Simulation summary

We ran PBE+D3(BJ) on RbKHgO2 in Cmcm (remark: doubtful: it includes the strain energy of another functional's geometry) and found that its energy of mixing from K2HgO2 and Rb2HgO2 in the I4/mmm structure is 7.270 meV/atom.